| crystal | symmetry | case | method | remark | m_e* [m_e] | expt. |
|---|---|---|---|---|---|---|
| PbNa2I4 | Imma | ordered Imma structure with 62% unlike-atom pairs | DFT (PBEsol) | - | 0.18 | - |
| C10Br8N2 | P21/c | - | r2SCAN+D3(BJ) | doubtful | 2.61 | - |
| Zn2Cd3Se4Te | R3m | - | r2SCAN meta-GGA | - | 0.09 | - |
| AlB4N5 | I-4 | +3% strain applied along the [001] axis | TASK | - | 0.39 | - |
| TaLaSr2O6 | C2/m | (001) biaxial strain, ε = -2% | DFT (PBEsol) | - | 0.73 | - |
| VLi3O4 | I-42m | - | DFT (PBEsol) | doubtful | 4.41 | - |
| C4H9Cl2F3O3PSSb | P21/c | - | r2SCAN+D3(BJ)-ATM | doubtful: the cell isn't fully relaxed | 2.87 | - |
| TiO2(B) | - | - | GFN1-xTB (tight binding) | doubtful | 2.44 | TiO2 (anatase, I41/amd): electron mass 1 m_e (smallest effective mass, slightly oxygen-deficient) |